Formula & Case & Method & Remark & log₁₀ of uptake rate on Mo(110) over hydroxylated SiC (lower limit, 400 °C) & log₁₀ of uptake rate on Mo(110) over hydroxylated SiC (lower limit, 550 °C) & Upper limit of log10 of the uptake rate on Mo(110) over that on hydroxylated SiC at 400 °C & Upper limit of log10 of the uptake rate on Mo(110) over that on hydroxylated SiC at 550 °C \\
\hline
bare Mo(110) versus 4H-SiC(0001), with one OH on each top Si atom & initial uptake of MoCl5 after the inhibitor aniline (100 Pa; a full layer wherever it stays), precursor at 10 Pa & transition-state theory on r2SCAN+rVV10 (no better than guessing on published processes) & this method missed its lab check on sticking probabilities; first steps on ideal surfaces, not a film's selectivity; the limits are for a further step that takes 1 s or no time; this approach missed its lab check on selectivity; uptake on hydroxylated SiC may be too high & 6.1 & 5.2 & 7.9 & 7.6 \\